According to r2SCAN meta-GGA, Ca2HfRh4Al (space group I4/mmm, tetragonal) has a bulk modulus of 117 GPa.
At the r2SCAN meta-GGA level, a (1 1 -1)-oriented KSrSiTe3 surface (space group C2/m, monoclinic) shows a surface energy of 0.34 J/m2.
In the lab, CrB2 (P6/mmm) shows a formation enthalpy of -130 kJ/mol (298 K). According to r2SCAN meta-GGA, CrB2 (space group I41/amd) has a formation energy of -0.34 eV/atom.
According to HSE06 hybrid DFT, RbY2AsS2 (space group P-3m1, trigonal) has a calculated band gap of 1.36 eV.
According to RPA on RPBE's orbitals, for r2SCAN+rVV10's lowest face, ThSi (space group Fm-3m, cubic) has a surface energy by the RPA of 1.23 J/m².
At the r2SCAN meta-GGA level, a (1 0 -1)-oriented HfTi4N surface (space group C2/c, monoclinic) shows a work function of 3.47 eV.
At the r2SCAN meta-GGA level, L12 NbRu3 (space group Pm-3m, cubic) shows a bulk modulus of 288 GPa.
In experiments on CdSnAs2 (I-42d), the formation enthalpy is -60.7 kJ/mol. According to r2SCAN+rVV10, CdSnAs2 (space group Cmmm) has a formation energy of -0.10 eV/atom.
According to HSE06 hybrid DFT, ZnAl2As2Te (space group Pmn2_1, orthorhombic) has a calculated band gap of 1.98 eV.
At the r2SCAN+rVV10 level, Ga4SnSb2Te (space group I-42m, tetragonal) shows a density of 5.51 g/cm³, an energy above competing phases of 21 meV/atom and a cohesive energy of 3.15 eV/atom.
According to r2SCAN meta-GGA, a (0001)-oriented Sr4Ir2O9 surface (space group P321, trigonal) has a surface energy of 0.76 J/m2.
At the r2SCAN meta-GGA level, BaLaMg4Cu18 (space group P-6m2) shows a density of 7.02 g/cm³, an energy above competing phases of 23 meV/atom, a cohesive energy of 3.54 eV/atom and a states at Fermi level of 0.47 per eV per atom.
According to G0W0 from r2SCAN (with r2SCAN's spin-orbit coupling added), Ag2S2O7 (space group C2/c, monoclinic) has a calculated least direct gap by G0W0 with spin-orbit coupling of 5.64 eV and a calculated excess of the least direct gap over the band gap by G0W0 with spin-orbit coupling of 0.19 eV.
At the r2SCAN meta-GGA level, a (2 1 0)-oriented WIr surface (space group Pnma, orthorhombic) shows a surface energy of 3.11 J/m2.
At the r2SCAN meta-GGA level, YZn3P3 (space group P6_3/mmc, hexagonal) shows a volume of 19.4 Å³/atom.
According to r2SCAN meta-GGA, the (213) surface of KIn4 (space group I4/mmm) has a work function of 3.37 eV.